Calculated properties

4H-silicon carbide, Cr_Si center, 4H polytype, charge -2, spin 2, on the quasi-cubic site of Si, about C3v symmetry, nucleus: C with 4 Si at 1.86 to 1.90 Å, 4.78 Å from the atom with the most spin, mean of 6 alike by HSE => ¹³C isotropic hyperfine parameter a_iso 3.53 MHz, ¹³C anisotropic hyperfine parameter b (A∥ = a + 2b) 0.37 MHz, Voronoi atomic spin population ρ 0.010 electrons, s-projected spin magnetization within the atom's PAW sphere 0.002 electrons, integrated p spin density inside the atomic PAW sphere 0.004 electrons